First-principles data

initially clean NiAl(110) after adsorption of 8.7 O atoms per nm², lateral cell area of 0.92 nm² by r2SCAN+rVV10 (remark: a rebuilt layer, which a real surface needn't reach; from a provisional projection; r2SCAN+rVV10's magnetism here may be an artefact) => mean ICOHP of the intact Al–Ni back bonds before modification, for surface Al bonded to 1 O of the added atoms -1.35 eV, final-state average ICOHP of the unbroken back bonds to Ni of surface Al atoms having 1 added O neighbors -1.33 eV
H/Ni(111) with 28.9 H atoms nm⁻² adsorbed on the originally clean surface, lateral cell area of 0.62 nm² by r2SCAN+rVV10 (remark: from a provisional projection) => pre-modification mean ICOHP of the Ni-Ni back bonds that survive, at surface Ni that becomes bonded to 1 added H -1.01 eV, ICOHP_avg,after of retained Ni–Ni back bonds for surface Ni coordinated by 1 added H -0.93 eV